First-principles data

Formula & Case & Method & Remark & E$_t$ − E$_V$ (-1/-2, m-HfO$_2$) [eV] \\
\hline
V_O–NH complex near the m-HfO$_2$(001)/a-SiO$_2$ interface & located in the monoclinic-phase HfO$_2$, 0.7 Å off interface #1 & TASK & one site in one model; a metastable level in HSE06; the passivant doesn't stay bonded at the defect; the same calculation in HSE06 missed its lab check & 4.74 \\